With HSE06 with spin–orbit coupling, we obtain for CuInSSe2Zr in Cmcm, orthorhombic a thermopower S (undoped, a direction, 600 K) of -514 μV/K, a thermopower S (undoped, a direction, 900 K) of -376 μV/K, a Seebeck tensor component S_bb at 600 K without doping of 694 μV/K, a Seebeck tensor component S_bb at 900 K without doping of 515 μV/K, a thermoelectric power of the undoped crystal parallel to the c axis at 600 K of 618 μV/K and a thermoelectric power of the undoped crystal parallel to the c axis at 900 K of 493 μV/K.

With HSE06 with spin–orbit coupling, we obtain for CdCu2GeS2Te2 in Fmm2, orthorhombic an intrinsic thermopower at 600 K of -267 μV/K and an intrinsic thermopower at 900 K of -183 μV/K.

With HSE06 with spin–orbit coupling, we obtain for As3PSn2Zn2 in C2, monoclinic an intrinsic thermopower at 600 K of -541 μV/K and an intrinsic thermopower at 900 K of -347 μV/K.

With HSE06 with spin–orbit coupling, we obtain for Ag2CuAsO4 in P1 an intrinsic thermopower at 600 K of -685 μV/K and an intrinsic thermopower at 900 K of -496 μV/K.

With HSE06 with spin–orbit coupling, we obtain for As2CaCd2 in P-3m1, trigonal a thermopower S (undoped, a direction, 600 K) of -569 μV/K, a thermopower S (undoped, a direction, 900 K) of -395 μV/K, a thermoelectric power of the undoped crystal parallel to the c axis at 600 K of -225 μV/K and a thermoelectric power of the undoped crystal parallel to the c axis at 900 K of -35 μV/K.

Calculations on PSbSr2Zn in Cmc2_1, orthorhombic with r2SCAN with spin–orbit coupling (remark: The undoped crystal's own electrons and holes change the coefficient by 10 μV/K or more up to 10¹⁸ per cm³ at 600 K and up to 10¹⁹ at 900 K, and the second set's often at heavier doping and lower temperature too. Those values hang on the gap, and on giving electrons and holes the same relaxation time. r2SCAN usually makes a gap too narrow. HSE06 gives these bands a gap of 0.62 eV) yield a thermoelectric power of the undoped crystal parallel to the c axis at 300 K of -246 μV/K, a thermoelectric power of the undoped crystal parallel to the c axis at 600 K of -188 μV/K and a thermoelectric power of the undoped crystal parallel to the c axis at 900 K of -169 μV/K.

With r2SCAN with spin–orbit coupling, we obtain for CdGe2MgP4 in I-4, tetragonal an intrinsic thermopower at 900 K of -211 μV/K.

With HSE06 with spin–orbit coupling, we obtain for Ag2CdS4Sn in Pmn2_1, orthorhombic an intrinsic thermopower at 900 K of -575 μV/K.

With HSE06 with spin–orbit coupling, we obtain for KMo3Se3 in P6_3/m, hexagonal a thermopower S (undoped, a direction, 300 K) of 14 μV/K, a thermopower S (undoped, a direction, 600 K) of 9 μV/K, a thermopower S (undoped, a direction, 900 K) of -40 μV/K, a thermoelectric power of the undoped crystal parallel to the c axis at 300 K of -2 μV/K, a thermoelectric power of the undoped crystal parallel to the c axis at 600 K of -3 μV/K and a thermoelectric power of the undoped crystal parallel to the c axis at 900 K of -4 μV/K.

Calculations on Ag2GeS2Te in Imm2, orthorhombic with HSE06 with spin–orbit coupling yield an intrinsic thermopower at 600 K of -345 μV/K and an intrinsic thermopower at 900 K of -287 μV/K.

With r2SCAN with spin–orbit coupling, we obtain for Ge3Ru2 in P-4c2, tetragonal (remark: The undoped crystal's own electrons and holes change the coefficient by 10 μV/K or more up to 10¹⁸ per cm³ at 600 K and up to 10¹⁹ at 900 K, and the second set's often at heavier doping and lower temperature too. Those values hang on the gap, and on giving electrons and holes the same relaxation time. HSE06 gives these bands a gap of 0.78 eV) a thermopower S (undoped, a direction, 300 K) of 347 μV/K, a thermopower S (undoped, a direction, 600 K) of 170 μV/K, a thermopower S (undoped, a direction, 900 K) of 107 μV/K, a thermoelectric power of the undoped crystal parallel to the c axis at 300 K of 805 μV/K, a thermoelectric power of the undoped crystal parallel to the c axis at 600 K of 414 μV/K and a thermoelectric power of the undoped crystal parallel to the c axis at 900 K of 286 μV/K.

Calculations on AsMgPSi in Cc, monoclinic with HSE06 with spin–orbit coupling yield an intrinsic thermopower at 900 K of -416 μV/K.

Calculations on AlSiP3 in Pnma with r2SCAN with spin–orbit coupling (remark: The undoped crystal's own electrons and holes change the coefficient by 10 μV/K or more up to 10¹⁸ per cm³ at 600 K and up to 10¹⁹ at 900 K, and the second set's often at heavier doping and lower temperature too. Those values hang on the gap, and on giving electrons and holes the same relaxation time. r2SCAN usually makes a gap too narrow. HSE06 gives these bands a gap of 0.87 eV) yield a thermopower S (undoped, a direction, 300 K) of -153 μV/K, a thermopower S (undoped, a direction, 600 K) of -95 μV/K, a thermopower S (undoped, a direction, 900 K) of -77 μV/K, a Seebeck tensor component S_bb at 300 K without doping of -854 μV/K, a Seebeck tensor component S_bb at 600 K without doping of -532 μV/K and a Seebeck tensor component S_bb at 900 K without doping of -414 μV/K.

With r2SCAN with spin–orbit coupling, we obtain for In3AlAs4 in P-43m (remark: The undoped crystal's own electrons and holes change the coefficient by 10 μV/K or more up to 10¹⁸ per cm³ at 900 K, and the second set's often at heavier doping and lower temperature too. Those values hang on the gap, and on giving electrons and holes the same relaxation time. r2SCAN usually makes a gap too narrow. HSE06 gives these bands a gap of 0.93 eV) an intrinsic thermopower at 600 K of -425 μV/K and an intrinsic thermopower at 900 K of -267 μV/K.

Calculations on MgNb4O10 in P1, triclinic with r2SCAN with spin–orbit coupling (remark: The undoped crystal's own electrons and holes change the coefficient by 10 μV/K or more up to 10¹⁹ per cm³ at 600 K and up to 10²⁰ at 900 K, and the second set's often at heavier doping and lower temperature too. Those values, of which some even have their sign reversed, hang on the gap, and on giving electrons and holes the same relaxation time. r2SCAN usually makes a gap too narrow. HSE06 gives these bands a gap of 1.26 eV) yield an intrinsic thermopower at 300 K of -320 μV/K, an intrinsic thermopower at 600 K of -219 μV/K and an intrinsic thermopower at 900 K of -184 μV/K.

With r2SCAN with spin–orbit coupling, we obtain for PbTiO4 in I41md a thermopower S (undoped, a direction, 900 K) of -395 μV/K and a thermoelectric power of the undoped crystal parallel to the c axis at 900 K of -819 μV/K.

With HSE06 with spin–orbit coupling, we obtain for NiTaTe5 in Cmcm, orthorhombic an intrinsic thermopower at 300 K of -1 μV/K, an intrinsic thermopower at 600 K of -2 μV/K and an intrinsic thermopower at 900 K of -4 μV/K.

With HSE06 with spin–orbit coupling, we obtain for Sr4N2S in Cmcm a thermopower S (undoped, a direction, 900 K) of -349 μV/K, a Seebeck tensor component S_bb at 900 K without doping of -630 μV/K and a thermoelectric power of the undoped crystal parallel to the c axis at 900 K of -751 μV/K.

With HSE06 with spin–orbit coupling, we obtain for CuMgTe3Y in P2_1/m, monoclinic an intrinsic thermopower along the most conductive direction at 600 K of 266 μV/K, an intrinsic thermopower along the most conductive direction at 900 K of 162 μV/K, an intrinsic thermopower along the second most conductive direction at 600 K of -659 μV/K, an intrinsic thermopower along the second most conductive direction at 900 K of -487 μV/K, a S (undoped, third-best conducting axis, 600 K) of 248 μV/K and a S (undoped, third-best conducting axis, 900 K) of 143 μV/K.

With HSE06 with spin–orbit coupling, we obtain for Ag3O in P-31m, trigonal a thermopower S (undoped, a direction, 300 K) of -88 μV/K, a thermopower S (undoped, a direction, 600 K) of -69 μV/K, a thermopower S (undoped, a direction, 900 K) of -56 μV/K, a thermoelectric power of the undoped crystal parallel to the c axis at 300 K of -151 μV/K, a thermoelectric power of the undoped crystal parallel to the c axis at 600 K of -136 μV/K and a thermoelectric power of the undoped crystal parallel to the c axis at 900 K of -128 μV/K.

Calculations on Bi3SbS6 in P21/m with HSE06 with spin–orbit coupling yield an intrinsic thermopower along the most conductive direction at 600 K of -602 μV/K, an intrinsic thermopower along the most conductive direction at 900 K of -421 μV/K, an intrinsic thermopower along the second most conductive direction at 600 K of -761 μV/K, an intrinsic thermopower along the second most conductive direction at 900 K of -506 μV/K, a S (undoped, third-best conducting axis, 600 K) of -276 μV/K and a S (undoped, third-best conducting axis, 900 K) of -92 μV/K.

Calculations on CaPdBN in P4/nmm with HSE06 with spin–orbit coupling yield an intrinsic thermopower at 300 K of -38 μV/K, an intrinsic thermopower at 600 K of -27 μV/K and an intrinsic thermopower at 900 K of -22 μV/K.

With HSE06 with spin–orbit coupling, we obtain for bismuth tellurium chloride in P6_3mc, hexagonal a thermopower S (undoped, a direction, 600 K) of -410 μV/K, a thermopower S (undoped, a direction, 900 K) of -322 μV/K, a thermoelectric power of the undoped crystal parallel to the c axis at 600 K of 309 μV/K and a thermoelectric power of the undoped crystal parallel to the c axis at 900 K of 265 μV/K.

Calculations on AgOP2Y2 in C2/m, monoclinic with HSE06 with spin–orbit coupling yield an intrinsic thermopower at 300 K of -37 μV/K, an intrinsic thermopower at 600 K of -17 μV/K and an intrinsic thermopower at 900 K of -6 μV/K.